Computed values

RPBE//rev-vdW-DF2 run on formation of cyclo[CCHCH(O)CHCH]* and H* from cyclo[CH(O)CHCHCHCH]* on the Rh(100) facet finished: activation energy (E_a) relative to the adsorbed reactant state = 1.03 eV
optB88-vdW//rev-vdW-DF2 run on the reaction Al(CH3)3Cl* → Al(CH3)3* + Cl* on Al/Cu-terminated η2-CuAl(001) (axes b < c < a) (remark: the same calculation in rev-vdW-DF2 missed its lab check; the saddle has no imaginary mode on a rigid slab; an earlier saddle may be higher) finished: activation energy (E_a) relative to the adsorbed reactant state = 0.18 eV
rev-vdW-DF2 run on reaction Ru(C6H6)(tmm)* → Ru(CH2C(CH)CH2)(C6H6)* + H* on Ru(0001) precovered with 7.5 CO per nm², 1.59 nm² cell, tmm: trimethylenemethane (remark: this method missed its lab check on clean surfaces' barriers) finished: activation energy (E_a) relative to the adsorbed reactant state = 0.43 eV, ΔE_a,app (covered − clean), with gas-phase reference states = -0.38 eV
r²SCAN+rVV10//rev-vdW-DF2 run on the reaction SiH3Cl* → SiH3* + Cl* on Si-terminated tetragonal WSi2(112) precovered with 9.6 CO per nm², 1.24 nm² cell (remark: the same calculation in rev-vdW-DF2 missed its lab check on clean surfaces' barriers; the surface itself rearranges; the layer rearranges into a lower form than its reference; an adsorbed state may be short-lived; the layer has a lower arrangement that the search missed; counts from the reactant's rearranged layer; the top may be too high, as its layer is in a higher form than the reactant's; the search may have missed a lower arrangement of the layer; may include a further rebuilding of the surface; the layer is metastable) finished: activation energy (E_a) relative to the adsorbed reactant state = 1.31 eV
r²SCAN+rVV10//rev-vdW-DF2 run on CH₃CH₂CH₂* → CH₃CH₂CH* + H* on D0₂₃-ZrAl₃(110), Al-terminated (remark: the same calculation in rev-vdW-DF2 missed its lab check) finished: activation energy (E_a) relative to the adsorbed reactant state = 1.29 eV
optB88-vdW//rev-vdW-DF2 run on reaction Al(iPr-amd)* → Al* + iPr-amd* on Al-terminated NiAl(100), iPr-amd: N,N'-diisopropylacetamidinate (remark: the same calculation in rev-vdW-DF2 missed its lab check) finished: activation energy (E_a) relative to the adsorbed reactant state = 0.66 eV
rev-vdW-DF2 run on the reaction CH3N* → CH3* + N* on Pt(111) (remark: this method missed its lab check) finished: activation energy (E_a) relative to the adsorbed reactant state = 1.77 eV
RPBE//rev-vdW-DF2 run on reaction Ir(CH2CHCHCH2)(Cp)* → Ir(CH2CHCHCH2)* + (Cp)* on Ir(211) precovered with 1.6 (Cp) per nm², supercell area of 1.82 nm² (remark: the barrier may be too high, as the path starts above the reactants' lowest state; DFT didn't follow the whole path) finished: activation energy (E_a) relative to the adsorbed reactant state = 2.55 eV, transition-state level on the energy profile, with the gas-phase reactant as zero = 1.07 eV
r²SCAN+rVV10//rev-vdW-DF2 run on reaction Ru(Me-amd)2(CO)2* → Ru(Me-amd)2(CO)* + CO* on Al-terminated RuAl(100) precovered with 4.3 C2H5 per nm², 1.61 nm² cell, Me-amd: N,N'-dimethylacetamidinate (remark: the same calculation in rev-vdW-DF2 missed its lab check on clean surfaces' barriers) finished: activation energy (E_a) relative to the adsorbed reactant state = 1.68 eV, transition-state level on the energy profile, with the gas-phase reactant as zero = 0.54 eV
rev-vdW-DF2 run on the reaction SiClN(CH3)2* → SiN(CH3)2* + Cl* on Co/Si-terminated CoSi2(110) (remark: this method missed its lab check) finished: activation energy (E_a) relative to the adsorbed reactant state = 0.39 eV
rev-vdW-DF2 run on bond-breaking step HCOOH* → HCOO* + H* on fluorine-precovered molybdenum (321), 10.8 F nm⁻², supercell area of 1.11 nm² (remark: this method missed its lab check on clean surfaces' barriers) finished: activation energy (E_a) relative to the adsorbed reactant state = 0.70 eV, reverse E_a relative to isolated adsorbed products = 1.26 eV, ΔE_a,app (covered − clean), with gas-phase reference states = 1.22 eV
rev-vdW-DF2 run on Si₂H₆* → 2 SiH₃* on Si-terminated Mo₃Si(110) with 3.7 N(CH₃)₂/nm² preadsorbed, supercell area of 1.35 nm² (remark: this method missed its lab check on clean surfaces' barriers; the layer rearranges into a higher form than its reference, and a lower one may exist; an adsorbate has partly split; an adsorbed state may be short-lived; the search may have missed a lower arrangement of the layer) finished: activation energy (E_a) relative to the adsorbed reactant state = 0.26 eV
rev-vdW-DF2 run on ring ligand loss from adsorbed Mo(cyclo[CCHCHCHCH]) to give Mo* and cyclo[CCHCHCHCH]* on the Si termination of Mo₅Si₃(110) (remark: this method missed its lab check; a much lower path may exist; DFT didn't follow the whole path) finished: activation energy (E_a) relative to the adsorbed reactant state = 2.64 eV
r²SCAN+rVV10//rev-vdW-DF2 run on reaction Ti(CH3CH(CH3)O)* → Ti* + CH3CH(CH3)O* on Si/Ti-terminated C54-TiSi2(131) (axes a < b < c) (remark: the same calculation in rev-vdW-DF2 missed its lab check) finished: activation energy (E_a) relative to the adsorbed reactant state = 0.76 eV
optB88-vdW//rev-vdW-DF2 run on elementary step SiH₃N(C(CH₃)(NCH₃))(CH₃)* → SiH₃* + Me-amd* on Ni/Si-terminated NiSi(010), axis setting b < a < c, Me-amd: N,N'-dimethylacetamidinate (remark: the same calculation in rev-vdW-DF2 missed its lab check; it probably has a faster way to split) finished: activation energy (E_a) relative to the adsorbed reactant state = 0.42 eV, transition-state level on the energy profile, with the gas-phase reactant as zero = -1.55 eV
optB88-vdW//rev-vdW-DF2 run on reaction Ni(dmap)2* → Ni(CH3N(CH3)CH2C(CH3)O)(dmap)* + H* on Al-terminated Ni2Al3(10-11), dmap: 1-dimethylamino-2-propoxide (remark: the same calculation in rev-vdW-DF2 missed its lab check) finished: activation energy (E_a) relative to the adsorbed reactant state = 1.41 eV, transition-state level on the energy profile, with the gas-phase reactant as zero = -4.19 eV
optB88-vdW//rev-vdW-DF2 run on Si₃H₈* → SiH₃SiH₂SiH₂* + H* on Si/Ti-terminated Ti₅Si₃(0001) (remark: the same calculation in rev-vdW-DF2 missed its lab check; the program warned about an electronic state; it probably has a faster way to split) finished: activation energy (E_a) relative to the adsorbed reactant state = 0.29 eV, transition-state level on the energy profile, with the gas-phase reactant as zero = -2.24 eV
RPBE//rev-vdW-DF2 run on reaction Mo(N(CH3)2)4* → Mo(CH3NCH2)(N(CH3)2)3* + H* on Si-terminated tetragonal MoSi2(112) precovered with 4.8 CH3 per nm², supercell area of 1.65 nm² (remark: the barrier may be too high, as the path starts above the reactants' lowest state; the reactant is unbound in this method, so this means little) finished: activation energy (E_a) relative to the adsorbed reactant state = 3.72 eV
optB88-vdW//rev-vdW-DF2 run on reaction Hf(N(CH3)2)2(NH3)(Cp)* → Hf(N(CH3)2)2(NH2)(Cp)* + H* on Hf/N-terminated HfN(100) (remark: the same calculation in rev-vdW-DF2 missed its lab check; the barrier may be too low, as DFT didn't follow the whole path) finished: activation energy (E_a) relative to the adsorbed reactant state = 0.86 eV